Computed values

GGA-PBEsol predicts that Te on the I site in Li2YO6I (No. 148) (1 of 4 replaced) has a net spin moment of the cell of 1 μB and a largest spin moment on one atom of 0.130 μB.
vdW-DF2 predicts that Sb on the Se site (site 1 of 3) in La3AgSiSe7 (No. 173) (1 of 28 replaced) has a net spin moment of the cell of 1.01 μB and a largest spin moment on one atom of 0.219 μB.
LDA gives Bi on the S site (site 2 of 3) in Pb6S5Te (No. 164) (1 of 15 replaced) (remark: doubtful: the moment doesn't fit the electron count, so bands are partly filled on this k-mesh) a net spin moment of the cell of 0.576 μB and a largest spin moment on one atom of 0.160 μB.
PBEsol+U predicts that neutral Zn on the Ga site (next to 2 N) in Zn3Ga2Si3N8 (No. 35) (32-atom supercell) (remark: doubtful) has a net spin moment of the cell of 0.333 μB and a largest spin moment on one atom of 0.113 μB.
r²SCAN predicts that neutral Si on the Al site in Al2Si2O7 (No. 14) (44-atom supercell) has a net spin moment of the cell of 1 μB and a largest spin moment on one atom of 0.188 μB.
BEEF-vdW predicts that Ca on the Cu site (site 1 of 2) in copper niobium oxide Cu3Nb2O8 (No. 2) (1 of 6 replaced) (remark: not the ground state; doubtful) has a net spin moment of the cell of 3 μB and a largest spin moment on one atom of 0.580 μB.
LDA gives a neutral Rh vacancy in IrRh2CoO8 (Cmmm) (24-atom cell) (remark: doubtful) a net spin moment of the cell of 1.425 μB.
TM predicts that neutral H in an interstitial position in HfGeO4 (No. 141) (36-atom supercell) has a net spin moment of the cell of 1 μB and a largest spin moment on one atom of 0.280 μB.
r²SCAN+rVV10 gives a neutral vacant N site (site 4 of 8) in scandium gallium aluminum nitride ScGaAl6N8 (No. 6) (32-atom supercell) (remark: doubtful) a net spin moment of the cell of 0.125 μB and a largest spin moment on one atom of 0.014 μB.
r²SCAN predicts that Sb on the Ge site in Cs3GeF7 (No. 127) (1 of 4 replaced) has a net spin moment of the cell of 1 μB and a largest spin moment on one atom of 0.227 μB.
GGA-PBEsol gives Fe on the Ru site in strontium ruthenium oxide SrRu2O6 (No. 162) (1 of 6 replaced) a net spin moment of the cell of 0.005 μB and a largest spin moment on one atom of 1.751 μB.
WC gives Lu on the Mo site in scheelite-type CaMoO4 (No. 88) (doped with 25% lutetium) a net spin moment of the cell of 3 μB and a largest spin moment on one atom of 0.715 μB.
BEEF-vdW gives P substituting for S in KHS (Cmcm) (1 in 8) a net spin moment of the cell of 1.001 μB and a largest spin moment on one atom of 0.362 μB.
MGGAC gives a neutral vacant Cs site in Cs2TeO2F4 (No. 12) (36-atom supercell) a net spin moment of the cell of 1 μB and a largest spin moment on one atom of 0.199 μB.
PBEsol+U gives Sn on the I site (site 2 of 2) in a sheet of LiInI4O12 (1 of 8 replaced) a net spin moment of the cell of 1 μB and a largest spin moment on one atom of 0.760 μB.
HSE06 predicts that the neutral Sr self-interstitial in strontium ruthenium iron oxide Sr4RuFeO8 (No. 65) (28-atom supercell) has a net spin moment of the cell of 14 μB and a largest spin moment on one atom of 4.130 μB.
r²SCAN+rVV10 gives a neutral vacant H site in HCrO2 (No. 9) (32-atom supercell) a net spin moment of the cell of 0.915 μB and a largest spin moment on one atom of 2.526 μB.
HSE06 gives neutral vanadium on the Hf site (next to 1 C and 5 N) in Hf3VCN3 (No. 38) (32-atom supercell) a net spin moment of the cell of 9.514 μB and a largest spin moment on one atom of 2.101 μB.
BEEF-vdW gives a neutral vacant As site (site 3 of 3) in Ga6AlAs5Sb2 (No. 119) (28-atom supercell) (remark: doubtful) a net spin moment of the cell of 0.447 μB and a largest spin moment on one atom of 0.045 μB.
mTASK gives B on the C site in rhombohedral BaCN2 (1 of 12 replaced) a net spin moment of the cell of 1.005 μB and a largest spin moment on one atom of 0.397 μB.
LDA predicts that Bi on the Te site in sodium gallium telluride NaGaTe2 (No. 122) (1 of 16 replaced) has a net spin moment of the cell of 0.994 μB and a largest spin moment on one atom of 0.654 μB.
r²SCAN+rVV10 predicts that the neutral Sn self-interstitial in ZrMn6GaSn5 intermetallic (No. 187) (39-atom supercell) (remark: doubtful) has a net spin moment of the cell of 59.38 μB.
r²SCAN gives Ta on the Zr site in barium zirconium titanium oxide Ba2ZrTiO6 (No. 99) (1 of 4 replaced) (remark: doubtful) a net spin moment of the cell of 0.333 μB and a largest spin moment on one atom of 0.049 μB.
GGA-PBEsol predicts that a neutral vacant Li site in double perovskite LiLa2MoO6 (40-atom supercell) has a net spin moment of the cell of 3 μB and a largest spin moment on one atom of 0.429 μB.